Simulation summary

Crystal	Case	Theory	Remark	Integrated s spin density within the atom's PAW sphere [electrons]	Atomic p spin population (PAW sphere) [electrons]	n_d↑ − n_d↓ in the atom's PAW sphere [electrons]
a-InGaZnO₄ at a low density of 5.24 g/cm³	Ga atom (neighbours O at 1.80, 1.82, 1.91 and 1.92 Å; nearest metal In at 3.10 Å; 4.67 Å from the defect) at an O vacancy (charge +1; the missing O was bonded to 1 In, 1 Ga and 2 Zn; nearest metals In at 1.9 Å, Zn at 2.3 Å, Zn at 2.4 Å, Ga at 2.7 Å and Zn at 3.6 Å)	HSE06 on r2SCAN geometries	a learned potential made the glass; this form is never the stable one in HSE06	0.005	0.004	0.001